Calculated properties

At the HSE level, a C dopant on an Al site in a-Zr₁₈.₁₈Al₁₈.₁₈O₆₃.₆₄ (at.%) (⟨…⟩ over sites) (remark: this method missed its lab check; a learned potential made the glass; only 1 of 6 sites gave a value) shows a vertical level position in the gap measured from E_V, charge change 0 to -1 of 5.35 eV and a vertical charge transition level below the CBM, charge 0 to -1 of -0.18 eV.

According to HSE, a Ti dopant on a Hf site in a-Al₂₅Hf₁₂.₅O₆₂.₅ (at.%) (⟨…⟩ over sites) (remark: this method missed its lab check; a learned potential made the glass) has a vertical level position in the gap measured from E_V, charge change 0 to -1 of 5.17 eV, a vertical charge transition level below the CBM, charge 0 to -1 of 0.56 eV, a vertical level position in the gap measured from E_V, charge change -1 to 0 of 2.51 eV, a vertical charge transition level below the CBM, charge -1 to 0 of 3.22 eV, a vertical level position in the gap measured from E_V, charge change -2 to -1 of 4.08 eV and a vertical charge transition level below the CBM, charge -2 to -1 of 1.69 eV.

At the HSE level, a Zr dopant on a La site in a-La₄₀O₆₀ (at.%) (⟨…⟩ over sites) (remark: this method missed its lab check; a learned potential made the glass; only 2 of 5 sites gave a value) shows a vertical level position in the gap measured from E_V, charge change 0 to +1 of 3.08 eV and a vertical charge transition level below the CBM, charge 0 to +1 of 1.74 eV.

According to HSE, Cr on Mg's site in amorphous CaMgSi2O6 (mean over sites) (remark: this method missed its lab check; a learned potential made the glass; HSE06 spreads holes too much in silica) has a vertical level position in the gap measured from E_V, charge change +2 to +1 of 2.53 eV, a vertical charge transition level below the CBM, charge +2 to +1 of 3.20 eV, a vertical level position in the gap measured from E_V, charge change +1 to 0 of 4.70 eV, a vertical charge transition level below the CBM, charge +1 to 0 of 1.03 eV, a vertical level position in the gap measured from E_V, charge change 0 to +1 of 1.24 eV and a vertical charge transition level below the CBM, charge 0 to +1 of 4.51 eV.